r²SCAN+U gives a neutral O monovacancy (VO) in NiTiTeO6 in P4_2nm, no. 102 (O-rich) a defect formation energy of 2.85 eV.
HSE gives a neutral O vacancy in Ba2CuScO4 in P4/mmm (O-rich) a defect formation energy of 4.58 eV.
r²SCAN gives a neutral N monovacancy (VN) in Ti4MoN4 in I4/m, no. 87 (N-rich) a defect formation energy of 3.48 eV.
r²SCAN gives a neutral O monovacancy (VO) in cation-ordered rock-salt Li3NbO4 (O-rich) a defect formation energy of 6.00 eV.
r²SCAN+rVV10 predicts that a neutral Sn monovacancy (VSn) in K2Pt2Sn in Immm, no. 71 (Sn-rich) has a defect formation energy of 2.30 eV.
r²SCAN gives a neutral O monovacancy (v_O) in Sc7V9O24 in P1, no. 1 (O-rich) a defect formation energy of 5.63 eV.
r²SCAN+rVV10 predicts that a neutral In monovacancy (VIn) in K2In7Bi in P-4m2, no. 115 (In-rich) has a defect formation energy of 0.52 eV.
r²SCAN+rVV10 gives a neutral S vacancy in Ba2ZrS4 in I4/mmm (S-rich) a defect formation energy of 1.52 eV.
r²SCAN gives a neutral O monovacancy (VO) in BaZr(BO3)2 in R-3c, no. 167 (O-rich) a defect formation energy of 6.52 eV.
r²SCAN gives a neutral O vacancy in Li3Nb4VO12 in P1 (O-rich) a defect formation energy of 5.82 eV.
r²SCAN gives a neutral Sb monovacancy (VSb) in Pr3Pt3Sb4 in I-43d, no. 220 (Sb-rich) a defect formation energy of 1.73 eV.
r²SCAN gives a neutral In monovacancy (VIn) in Dy2InSe in P6_3/mmc, no. 194 (In-rich) a defect formation energy of 2.26 eV.
r²SCAN predicts that a neutral O monovacancy (VO) in AlTa2O6 in P4_2/mnm, no. 136 (O-rich) has a defect formation energy of 6.31 eV.
r²SCAN+U predicts that a neutral O monovacancy (VO) in NiAu2GeO4 in P2/m, no. 10 (O-rich) has a defect formation energy of 2.97 eV.
r²SCAN predicts that a neutral W monovacancy (VW) in WRu3Si2 in P4/mmm, no. 123 (W-rich) has a defect formation energy of 2.70 eV.
r²SCAN gives a neutral S monovacancy (VS) in CaLa5S8 in I-4, no. 82 (S-rich) a defect formation energy of 4.42 eV.
r²SCAN gives a neutral S monovacancy (VS) in Sb4Te2S in R-3m, no. 166 (S-rich) a defect formation energy of 1.81 eV.
r²SCAN predicts that a neutral K monovacancy (VK) in K3AuTe in Pnma, no. 62 (K-rich) has a defect formation energy of 2.63 eV.
r²SCAN+rVV10 predicts that a neutral W vacancy in YWN2 in Pnma (W-rich) has a defect formation energy of 2.49 eV.
r²SCAN+rVV10 predicts that a neutral Bi monovacancy (VBi) in BiSb2 in P-3m1, no. 164 (Bi-rich) has a defect formation energy of 1.26 eV.
r²SCAN predicts that a neutral Zr monovacancy (VZr) in ZrSnO4 in Cmmm, no. 65 (Zr-rich) has a defect formation energy of 17.11 eV.
r²SCAN+rVV10 gives a neutral Mg monovacancy (VMg) in ordered MgTe0.75S0.25 in Pmm2, no. 25 (Mg-rich) a defect formation energy of 4.23 eV.
r²SCAN gives a neutral Co vacancy in Fe2CoAl4 in I4/mmm (Co-rich) a defect formation energy of 0.44 eV.
r²SCAN predicts that a neutral La monovacancy (VLa) in La3Rh4Ge4 in Immm, no. 71 (La-rich) has a defect formation energy of 4.38 eV.